Calculated properties

1. Si dangling bond (backed by three C) with As in place of the Si near the interface of nitrided SiO2 on the polar faces of 4H-SiC, 0.7 Å into 4H-SiC from interface 1, Si face (0001) of 4H-SiC against nitrided SiO$_{2}$: hybrid DFT (HSE06) (remark: one site in one model; shallow levels aren't counted) thermodynamically stable charge state with E$_{F}$ at the 4H-SiC valence band maximum 1 e, q(E$_{F}$ = E$_{C}$), 4H-SiC 0.00 e